DFT-PBE run on (110)-oriented tetragonal InZrCN surface (space group P4/mmm), 4.6 Å film finished: electron work function = 3.78 eV
PBE+D3(BJ) run on hexagonal titanium molybdenum selenide TiMoSe4 (space group P-6m2) finished: lattice parameter a = 3.356 Å, unit-cell parameter c = 12.49 Å
DFT-PBE run on (010)-oriented orthorhombic ruthenium nickel silicide RuNiSi2 surface (space group Pmn2_1), 16.4 Å film finished: surface energy γ = 2.68 J m-2
DFT (LDA) run on Zr2CS MAX phase, neutral V_{S} center, 32-atom cell, from the pure elements (remark: doubtful: it includes the strain energy of another functional's geometry) finished: defect formation enthalpy ΔH_f = 4.93 eV
revPBE run on cobalt gallium arsenide Co2GaAs, thin (001)-oriented layer, about 9 Å thick (on the ordered crystal's own axes) (remark: doubtful) finished: calculated E_gap = 0.00 eV
PET-OMat-S (machine-learned potential) run on (11-20)-oriented rhombohedral In2Al3As4Sb surface (space group R3m), 8.5 Å film finished: surface energy γ = 0.50 J m-2
DFT-PBEsol run on (100)-oriented orthorhombic scandium gallium nitride ScGaN2 surface (space group Pmn2_1), 8.3 Å film finished: surface energy γ = 1.46 J m-2
DFT-PBE run on trigonal Ga3Al3N5P (space group P3m1), Cd_{Ga} center (site 2 of 3), 1 in 9 finished: ΔE_sub = 1.20 eV